With ωB97M-V/SMD//B3LYP-D4, we obtain for the first intermediate in the wet HF/H3O⁺ etch of Ga2O3, cleaving the Ga-O bond of the cluster model GaF2(H2O)-OGa(OH)2(H2O) in aqueous solution (3 further explicit waters, etchant at 1 mol/L, its parts already together, a path on which the metal first binds the new group; at this point: with the bond whole and a new group other than water on the metal) a Ga-O Wiberg bond order (bond to the leaving group) of 0.42, an IAO atomic charge at the Ga centre of 1.38 e and an IAO charge on the leaving O of -0.81 e.